First-principles data

GGA-PBEsol predicts that As$_2$Mg$_4$S [P$\bar{6}$m2] has an effective mass of electrons of 0.13 m0. rVV10+U gives KLaO$_6$Sn$_2$ [P4/mmm] an effective mass of electrons of 0.19 m0. GGA-PBEsol predicts that Ga$_5$InN$_6$ [P31m] (+2% biaxial strain in the (10-10) plane) has an effective mass of electrons of 0.12 m0. GGA-PBE gives Cs$_4$O$_6$SW [P3] (remark: doubtful) an effective mass of electrons of 7.76 m0. r2SCAN+rVV10 predicts that HfO$_6$Pb$_2$Sn [P4/mmm] has an effective mass of electrons of 0.30 m0. r²SCAN predicts that Li$_8$OTe$_3$ [Pm$\bar{3}$m] has an effective mass of electrons of 0.40 m0. GGA-PBE gives LaAgTa2O7 [I-4m2] an effective mass of electrons of 0.52 m0. r²SCAN gives Zn4GeSiO8 [I-4] (+2% uniaxial strain along [110], other dimensions held) an effective mass of electrons of 0.31 m0. GGA-PBEsol predicts that O$_6$Pb$_2$TiZr [P4/mmm] has an effective mass of electrons of 0.27 m0. r²SCAN predicts that AlGa$_3$InN$_5$ [Cm] has an effective mass of electrons of 0.31 m0. r²SCAN gives C$_3$GeO$_8$ [C2] (+2% uniaxial strain along [100]) an effective mass of electrons of 0.87 m0. r²SCAN gives zinc-blende Si$_{0.5}$Sn$_{0.5}$ (remark: doubtful) an effective mass of electrons of 0.14 m0.